Task: estimate the rev-vdW-DF2//r2SCAN+rVV10 result for the reaction O-H* + MoCl5 → O-MoCl4* + HCl at a full inhibitor layer of (dimethylamino)dimethyl(3,3,3-trifluoropropyl)silane (bound by SiMe2(C2H4CF3)(NMe2) + H* → SiC5H10F3* + C2H7N; 2.1 per nm²) on a-SiO2 (4.1 OH/nm²) (1.45 nm² surface unit cell) (remark: not checked against measurements; an unconfirmed saddle; one patch of a glass that a learned potential made; the slab has a lower form).
Answer: transition-state energy (relative to the separated reactants) 0.70 eV, activation barrier (from the adsorbed state) 1.20 eV and shift of the transition-state energy by the inhibitor (inhibited less uninhibited surface, each at its best site) 1.01 eV

Task: estimate the r2SCAN+rVV10 result for the reaction HfCl4 → HfCl3* + Cl* at a full inhibitor layer of (tert-butyl)(dimethylamino)dimethylsilane (bound by SiMe2(tBu)(NMe2) → SiC8H20N* + ½ H2; 2.0 per nm²) on clean tungsten (110) surface (1.48 nm² surface unit cell) (remark: not checked against measurements; from a constrained structure, not a true saddle; the inhibitors move aside, over an unknown barrier; the top may be a constrained point on the way into the layer).
Answer: transition-state energy (relative to the separated reactants) 1.05 eV and shift of the transition-state energy by the inhibitor (inhibited less uninhibited surface, each at its best site) 4.07 eV

Q: What does optB88-vdW//r2SCAN+rVV10 give for the reaction O-H* + MoCl5 → O-MoCl4* + HCl at a full inhibitor layer of phenylphosphonic acid (bound by PhPO3H2 + OH* → PC6H6O3* + H2O; 3.6 per nm²), less one molecule per cell, on a-Al2O3 (7.2 OH/nm²) (1.11 nm² surface unit cell) (remark: not checked against measurements; one patch of a glass that a learned potential made; the slab has a lower form)?
A: The transition-state energy (relative to the separated reactants) is 0.05 eV, the activation barrier (from the adsorbed state) is 1.25 eV, the shift of the transition-state energy by the inhibitor (inhibited less uninhibited surface, each at its best site) is 1.28 eV, the reaction energy (from the separated reactants to the adsorbed products) is -0.12 eV and the reaction energy (from the separated reactants to the separated products) is -0.63 eV.

Task: estimate the r2SCAN+rVV10 result for the reaction Hf(NMe2)4 → Hf(NMe2)3* + NMe2* (Hf(NMe2)4 = tetrakis(dimethylamido)hafnium) at a full inhibitor layer of aniline (bound by aniline → C6H6N* + ½ H2; 3.7 per nm²) on clean copper (110) surface (1.08 nm² surface unit cell) (remark: not checked against measurements; an unconfirmed saddle).
Answer: transition-state energy (relative to the separated reactants) 1.50 eV and activation barrier (from the adsorbed state) 2.29 eV

Q: What does optB88-vdW//r2SCAN+rVV10 give for the reaction [C6H5N]H* + LaCp3 → [C6H5N]La(C5H5)2* + CpH (LaCp3 = tris(cyclopentadienyl)lanthanum) at a full inhibitor layer of aniline (bound by aniline → C6H6N* + ½ H2; 4.5 per nm²), less one molecule per cell, on bare TiN(100) (1.78 nm² cell) (remark: not checked against measurements; from a constrained structure, not a true saddle)?
A: The transition-state energy (relative to the separated reactants) is 1.86 eV and the activation barrier (from the adsorbed state) is 3.07 eV.

Q: What does optB88-vdW//r2SCAN+rVV10 give for the reaction Ru(tmm)(CO)3 → C7H5O3Ru* + H* (by C-H scission; Ru(tmm)(CO)3 = tricarbonyl(trimethylenemethane)ruthenium) at a full inhibitor layer of butyl(dimethylamino)dimethylsilane (bound by SiMe2(nBu)(NMe2) → SiC8H20N* + ½ H2; 1.9 per nm²) on clean ruthenium (0001) surface (1.57 nm² surface unit cell) (remark: not checked against measurements; a higher saddle may lie on the way; the inhibitors move aside, over an unknown barrier; the top may be a constrained point on the way into the layer)?
A: The transition-state energy (relative to the separated reactants) is -0.37 eV and the shift of the transition-state energy by the inhibitor (inhibited less uninhibited surface, each at its best site) is 2.35 eV.

Q: What does optB88-vdW//r2SCAN+rVV10 give for the reaction O-H* + HfCp(OMe)3 → O-Hf(OMe)3* + CpH (HfCp(OMe)3 = (cyclopentadienyl)trimethoxohafnium) at a full inhibitor layer of aniline (bound by aniline + OH* → C6H6N* + H2O; 4.2 per nm²), less one molecule per cell, on a-HfO2 (6.7 OH/nm²) (1.19 nm² surface unit cell) (remark: not checked against measurements; a higher saddle may lie on the way; one patch of a glass that a learned potential made; the top may be a constrained point on the way into the layer)?
A: The transition-state energy (relative to the separated reactants) is -0.36 eV, the activation barrier (from the adsorbed state) is 0.85 eV and the shift of the transition-state energy by the inhibitor (inhibited less uninhibited surface, each at its best site) is 1.27 eV.

Task: estimate the r2SCAN+rVV10 result for the reaction Hf(NMe2)4 → C8H23HfN4* + H* (by C-H scission; Hf(NMe2)4 = tetrakis(dimethylamido)hafnium) at a full inhibitor layer of butylphosphonic acid (bound by BuPO3H2 → PC4H10O3* + ½ H2; 5.4 per nm²), less one molecule per cell, on clean cobalt (0001) surface (1.47 nm² surface unit cell) (remark: not checked against measurements; from a constrained structure, not a true saddle).
Answer: transition-state energy (relative to the separated reactants) 3.32 eV and activation barrier (from the adsorbed state) 3.93 eV

Q: What does r2SCAN+rVV10 give for the reaction MoF6 → MoF4* + F* + F* at a full inhibitor layer of acetic acid (bound by AcOH → C2H3O* + O* + ½ H2; 3.9 per nm²), less one molecule per cell, on bare Mo(110) (1.54 nm² cell) (remark: not checked against measurements; from a constrained structure, not a true saddle; other bonds change too)?
A: The transition-state energy (relative to the separated reactants) is -2.57 eV.

Task: estimate the rev-vdW-DF2//r2SCAN+rVV10 result for the reaction Co(C5H5)* + H2 → CoH(C5H5)* + H* (with that H on an atom that held the fragment) on Cu2O(100) with 5.6 bridging OH per nm² (a model of copper's native oxide), carrying the product of O-H* + CoCp2 → O-Co(C5H5)* + CpH (1.43 nm² surface unit cell) (remark: not checked against measurements; a spin crossing wasn't calculated; the precursor's own reaction is doubtful).
Answer: transition-state energy (relative to the separated reactants) 0.38 eV

Task: estimate the HSE06-D3(BJ)//r2SCAN+rVV10 result for the reaction O-[C4H12NSi]* + MoCl5 → O-MoCl4* + [C4H12NSi]Cl at a full inhibitor layer of bis(dimethylamino)dimethylsilane (bound by SiMe2(NMe2)2 + H* → SiC4H12N* + C2H7N; 2.0 per nm²) on amorphous MoO3 with 4.1 OH per nm² (a model of molybdenum's native oxide) (1.46 nm² cell) (remark: not checked against measurements; one patch of a glass that a learned potential made).
Answer: transition-state energy (relative to the separated reactants) -0.08 eV, reaction energy (from the separated reactants to the adsorbed products) -0.60 eV and reaction energy (from the separated reactants to the separated products) -0.37 eV